Within DFT (LDA), a neutral scandium monovacancy in InScO3 (space group R3m) (35-atom cell, μi = μi(pure element)) (remark: doubtful: it includes the strain energy of another functional's geometry) is found to have a formation energy of 14.15 eV.